DFT results

[PBE] SnSiO4 [C2], -3% biaxial strain in the (001) plane: calculated band gap = 2.84 eV
[PBEsol] Cu4GaTaO8 [I-4m2]: calculated band gap = 0.00 eV
[HSE06@PBE] Pb3SnO4 [Pm], (001) plane strained biaxially by +2%, remaining dimensions unchanged: calculated band gap = 2.48 eV
[HSE06@PBE] Hf2ZrGeO8 [P2/m]: calculated band gap = 4.41 eV